compound & space group & system & theory & remark & result \\
\hline
CaGeN & P4/nmm & - & r²SCAN & doubtful & ρ × λ parallel to the c axis 122.6 10⁻¹⁶ Ω m² \\
Pt3Zn2Sb & P-3m1 & on the lattice of Rh3Zn2Sb & GGA-PBEsol & - & ρ × λ parallel to the c axis 8.374 10⁻¹⁶ Ω m² \\
BaZnGa & P4/nmm & - & GGA-PBEsol & - & ρ × λ parallel to the c axis 70.79 10⁻¹⁶ Ω m²; polycrystalline Poisson's ratio ν (Hill average) 0.240; polycrystalline P-wave velocity 2.938 km/s; polycrystalline shear wave velocity 1.719 km/s; elastic Debye temperature θ$_{D}$ 191.5 K \\
LaAu$_{2}$In$_{2}$ & I4/mmm & - & r²SCAN & - & ρ × λ parallel to the c axis 20.34 10⁻¹⁶ Ω m² \\
NbCuZn & P$\bar{6}$m2 & cell parameters taken from NbIrZn & r²SCAN & - & ρ × λ parallel to the c axis 5.790 10⁻¹⁶ Ω m² \\
La$_{2}$Ni$_{3}$Sn & P$\bar{6}$m2 & cell parameters taken from La$_{2}$Ni$_{3}$Ge & GGA-PBEsol & - & ρ × λ parallel to the c axis 27.30 10⁻¹⁶ Ω m² \\
Zr$_{3}$C$_{2}$N & I4/mmm & - & r²SCAN & - & ρ × λ parallel to the c axis 14.68 10⁻¹⁶ Ω m² \\
ZrRuIrSi$_{2}$ & I$\bar{4}$m2 & cell parameters taken from ZrRuCoSi$_{2}$ & r²SCAN & - & ρ × λ parallel to the c axis 8.589 10⁻¹⁶ Ω m² \\
CaMgAu$_{2}$Si & I$\bar{4}$m2 & cell parameters taken from CaMgAu$_{2}$Al & r²SCAN & - & ρ × λ parallel to the c axis 12.91 10⁻¹⁶ Ω m² \\
ScLaAl2Si2 & P-3m1 & - & GGA-PBEsol & - & ρ × λ parallel to the c axis 36.55 10⁻¹⁶ Ω m²; polycrystalline Poisson's ratio ν (Hill average) 0.224; polycrystalline P-wave velocity 6.320 km/s; polycrystalline shear wave velocity 3.770 km/s; elastic Debye temperature θ$_{D}$ 459.7 K \\
CaPd2PSi & I4mm & on the lattice of CaPd2PAs & r²SCAN & - & ρ × λ parallel to the c axis 11.79 10⁻¹⁶ Ω m² \\
Sr2Au & I4/mcm & - & r²SCAN & - & ρ × λ parallel to the c axis 18.11 10⁻¹⁶ Ω m² \\